DFT results

YScTa2O8 in No. 5 by PBE (remark: doubtful) -> conduction-band effective mass 1.41 m_e
Mn2Ta2O7 in No. 227, ferromagnetic by PBE -> a 10.35 Å, theoretical density 6.999 g/cm^3, mean nearest-neighbour distance 2.048 Å
W2MoS6, sheet, +2.4% uniaxial strain in its plane, at right angles to a shortest lattice vector by r2SCAN -> conduction band minimum below the vacuum level 4.12 eV
In2GaAlAs4 in No. 8, shear strain of +3% between the [100] and [010] directions by MACE-MPA-0+D3(BJ) (machine-learned potential) -> energy difference ΔE with respect to the unstrained lattice 1.220 meV/atom, shear stress τ 0.513 GPa
Fe2OF3 in Cmcm, +1% biaxial strain in the (001) plane, other dimensions held by PBE (remark: not the ground state) -> mean nearest-neighbour distance 2.014 Å, min. Fe–1NN distance 1.910 Å, largest Fe–ligand distance in the first coordination shell 2.183 Å
ZrHfC2 in P4/mmm, on the lattice of ZrTiC2 by PBEsol -> density of states within about 0.2 eV of the Fermi energy 0.140 states/eV per atom
Sc2O3 in No. 167 by r2SCAN -> calculated Eg (direct) 5.004 eV; vs experiment: Sc2O3 (bixbyite, Ia-3): band gap 6.3 eV
LaLuSc2O6 in No. 155 by r2SCAN -> conduction-band effective mass 0.75 m_e